DFT results

DFT-r2SCAN run on SrRu2SiGe (space group I4mm) finished: mean atomic volume = 18.8 Å³ per atom
DFT-PBEsol run on L12 Ni3In, -1% axial strain in the [110] direction finished: mean atomic volume = 12.4 Å³ per atom
TPSS run on cubic Bi3GaO (space group #221) finished: mean atomic volume = 24.5 Å³ per atom
AM05 run on tetragonal LaSc2Ga2 (space group #139) finished: mean atomic volume = 23.5 Å³ per atom
vdW-DF2 run on tetragonal TaMo2W3 (space group #123) finished: E_f = -0.06 eV atom⁻¹
DFT-HSE06 run on K3CuO2 (space group Ibam) finished: calculated Eg (direct) = 2.964 eV
DFT-PBEsol run on cubic Rb2AgRhF6 (space group #225) finished: signed birefringence (nε − nω) = 0.000
DFT-PBEsol run on monoclinic MgHgZn2Te4 (space group #8) finished: directionally averaged hole effective mass (harmonic mean) = 0.165 m₀, shear modulus (VRH average) = 16.66 GPa, Hill-averaged Young's modulus = 44.34 GPa, isotropic Poisson ratio (VRH) = 0.330, longitudinal sound speed in the polycrystalline material = 3.357 km/s, polycrystalline shear wave velocity = 1.690 km/s